{"compound": "tetragonal ruthenium cobalt nickel silicide (Ru2CoNiSi8)", "space_group": "#99", "method": "DFT-PBE", "formation energy per atom [eV/atom]": -0.3}
{"compound": "tetragonal hafnium vanadium oxide (HfVO4)", "space_group": "#119", "system": "initialized in the I-4m2 phase", "method": "DFT-PBE", "remark": "doubtful: it includes the strain energy of another functional's geometry", "formation energy per atom [eV/atom]": -2.8}
{"compound": "cubic Eu3Ni4In4 intermetallic", "space_group": "#217", "method": "MACE-MPA-0 (machine-learned potential)", "formation energy per atom [eV/atom]": -0.4}
{"compound": "tetragonal BaCuTeF", "space_group": "#129", "method": "PET-MAD-S 1.6+D3(BJ) (machine-learned potential)", "formation energy per atom [eV/atom]": -2.2}
{"compound": "monoclinic NiIn4AuSn4 intermetallic", "space_group": "#5", "method": "DFT-PBE", "formation energy per atom [eV/atom]": -0.1}
{"compound": "tetragonal strontium europium copper oxide (SrEuCuO4)", "space_group": "#107", "method": "MACE-MPA-0 (machine-learned potential)", "formation energy per atom [eV/atom]": -2.1}
{"compound": "Bi2SSeTe", "space_group": "R3m", "method": "PET-MAD-S 1.6+D3(BJ) (machine-learned potential)", "formation energy per atom [eV/atom]": -0.4}
{"compound": "trigonal gallium indium nitride (Ga2InN3)", "space_group": "#164", "method": "DFT (LDA)", "formation energy per atom [eV/atom]": -0.2}
{"compound": "trigonal GeSSe", "space_group": "#156", "method": "rev-vdW-DF2", "formation energy per atom [eV/atom]": -0.2}
{"compound": "Mg3ZnSe4", "space_group": "P4/mmm", "method": "MACE-MPA-0 (machine-learned potential)", "formation energy per atom [eV/atom]": -1.0}
{"compound": "Al5P4As", "space_group": "I-4m2", "method": "WC", "formation energy per atom [eV/atom]": -0.6}
{"compound": "hexagonal hafnium molybdenum phosphide (HfMoP)", "space_group": "#189", "method": "DFT-PBEsol", "formation energy per atom [eV/atom]": -1.1}
{"compound": "tetragonal ordered GaP0.25As0.75", "space_group": "#115", "method": "PET-MAD-S 1.6 (machine-learned potential)", "formation energy per atom [eV/atom]": -0.5}
{"compound": "monoclinic niobium zirconium titanium nitride (Nb2ZrTi2N5)", "space_group": "#8", "method": "rev-vdW-DF2", "remark": "doubtful: it includes the strain energy of another functional's geometry", "formation energy per atom [eV/atom]": -1.6}
{"compound": "WTiO4", "space_group": "Pmn21", "method": "DFT-PBE", "formation energy per atom [eV/atom]": -2.4}
{"compound": "monoclinic scandium indium nitride (Sc4In3N7)", "space_group": "#12", "method": "DFT-PBEsol", "formation energy per atom [eV/atom]": -1.1}